DFT results

Calculations on InSc2BiN4 in P4/mmm, no. 123 (-1% (001) biaxial strain) with PBEsol yield a volume of 12.7 Å³ per atom.

Calculations on NbTaO4 in Cmmm, no. 65 with PBEsol yield a volume of 11.7 Å³ per atom.

Calculations on SnPb3O in Pm-3m, no. 221 with optB86b-vdW yield a volume of 25.4 Å³ per atom.

Calculations on TaInN2O in C2/m, no. 12 (at 6 GPa) with PBEsol yield a volume of 11.8 Å³ per atom.